Calculated properties

We ran SOGGA on VIr3 [Pm-3m] and found that its DOS within ~0.4 eV of E_F is 0.662 states/eV per atom.

We ran vdW-DF on Mn4Fe2AlGa [Pmmm] ((1,1) superlattice) and found that its DOS within ~0.4 eV of E_F is 0.873 states/eV per atom, its spin polarisation in the vicinity of the Fermi level is 10.37 % and its maximum site-projected spin moment is 1.933 Bohr magnetons.

We ran mBEEF on ordered Ga0.5In0.5O [R-3m] and found that its DOS within ~0.4 eV of E_F is 0.127 states/eV per atom.

When Ti2Tc2NiPdAl2 [P-4m2] (1 + 1 superlattice) is calculated with LDA (remark: doubtful: the average over energy may be far from the value at the Fermi level itself, and can even change the other way), the DOS within ~0.4 eV of E_F is 0.391 states/eV per atom.

When V5Cu [P4/mmm] is calculated with PBEsol, the DOS within ~0.4 eV of E_F is 1.253 states/eV per atom.

When SrNi2GaSi [P4/nmm] is calculated with MS-B86bl, the DOS within ~0.4 eV of E_F is 0.662 states/eV per atom.

We ran r²SCAN-L on V3Cr3Sn2 [R32] ((1,1) superlattice) and found that its DOS within ~0.4 eV of E_F is 0.748 states/eV per atom.

When MgNbCo2 [Fm-3m] is calculated with HSE03, the DOS within ~0.4 eV of E_F is 0.569 states/eV per atom, the spin polarisation in the vicinity of the Fermi level is -14.58 % and the maximum site-projected spin moment is 1.821 Bohr magnetons.

We ran SCAN+rVV10 on YPt2Ge [P63/mmc] and found that its DOS within ~0.4 eV of E_F is 0.388 states/eV per atom.

When HfZrTi2Se2Te6 [Pm] ((1,1) superlattice) is calculated with rev-vdW-DF2, the DOS within ~0.4 eV of E_F is 0.441 states/eV per atom.

When VFe2Ni2 [C2/m] is calculated with vdW-DF2 (remark: not the ground state; doubtful), the DOS within ~0.4 eV of E_F is 1.313 states/eV per atom, the spin polarisation in the vicinity of the Fermi level is -9.32 % and the maximum site-projected spin moment is 1.616 Bohr magnetons.

When Sc4SbAsS2 [R-3m] ((1,1) superlattice) is calculated with vdW-DF2, the DOS within ~0.4 eV of E_F is 0.473 states/eV per atom.

When Ni2B [I4/mcm] is calculated with HSE12s, the DOS within ~0.4 eV of E_F is 0.354 states/eV per atom.

We ran PBEsol on La2Rh4Si4ON [P4/mmm] ((1,1) superlattice) and found that its DOS within ~0.4 eV of E_F is 0.395 states/eV per atom.

We ran SCAN on Cr4CoRh [F-43m] ((1,1) superlattice) and found that its DOS within ~0.4 eV of E_F is 0.886 states/eV per atom.

We ran HSE06 on MoNi3Pd4 [P-4m2] and found that its DOS within ~0.4 eV of E_F is 0.583 states/eV per atom.

When TaSeS [R3m] ((2,2) superlattice) is calculated with r²SCAN+D3(BJ), the DOS within ~0.4 eV of E_F is 0.619 states/eV per atom.

We ran PBEsol on MgZrCo4 [F-43m] and found that its DOS within ~0.4 eV of E_F is 1.224 states/eV per atom, its spin polarisation in the vicinity of the Fermi level is -42.15 %, its maximum site-projected spin moment is 0.844 Bohr magnetons, its MAE per atom (> 0 for easy axis) is 0.000 meV atom⁻¹, its magnetocrystalline anisotropy energy density (positive for an easy axis) is 0.000 MJ/m³ and its m_L (most magnetic element) is 0.061 Bohr magnetons.

We ran PBEsol on AuIn2Sn2Sb [P2/c] ((2,2) superlattice) and found that its DOS within ~0.4 eV of E_F is 0.432 states/eV per atom.

When MoWCr2Ni2 [Pmma] ((2,2) superlattice) is calculated with AM05, the DOS within ~0.4 eV of E_F is 1.131 states/eV per atom.

When Fe2Pt2NiAuCu2 [P-4m2] ((1,1) superlattice) is calculated with PBEsol+SOC, the DOS within ~0.4 eV of E_F is 0.672 states/eV per atom, the maximum site-projected spin moment is 3.046 Bohr magnetons and the magnitude of the largest atomic orbital magnetic moment is 0.081 Bohr magnetons.

We ran v2-sregTM on IrAl5 [P4/mmm] and found that its DOS within ~0.4 eV of E_F is 0.336 states/eV per atom.

We ran BEEF-vdW on MoIr2Co [Ama2] and found that its DOS within ~0.4 eV of E_F is 0.779 states/eV per atom, its spin polarisation in the vicinity of the Fermi level is 3.07 % and its maximum site-projected spin moment is 0.875 Bohr magnetons.

When Hf2GaB [R3m] is calculated with HSE06, the DOS within ~0.4 eV of E_F is 0.534 states/eV per atom.

When InAlNAs [P3m1] is calculated with LDA, the DOS within ~0.4 eV of E_F is 0.104 states/eV per atom.

When rhombohedral MoB2 is calculated with LDA, the DOS within ~0.4 eV of E_F is 0.301 states/eV per atom.

When ordered Ta0.5Nb0.5S2 [P-6m2] ((1,1) superlattice) is calculated with HISS, the DOS within ~0.4 eV of E_F is 0.564 states/eV per atom.

When Ta6WIr5 [Cmmm] is calculated with LDA, the DOS within ~0.4 eV of E_F is 0.917 states/eV per atom.

We ran PBEsol on HfZrGe2 [P21/m] (4 + 4 superlattice) and found that its DOS within ~0.4 eV of E_F is 0.290 states/eV per atom.

When In [R-3m] is calculated with SCAN+rVV10, the DOS within ~0.4 eV of E_F is 0.382 states/eV per atom.

When SrMg2InO [P4/mmm] is calculated with PBEsol, the DOS within ~0.4 eV of E_F is 0.364 states/eV per atom.

When AgAuIn4 [P-6m2] ((1,1) superlattice) is calculated with optB88-vdW, the DOS within ~0.4 eV of E_F is 0.382 states/eV per atom.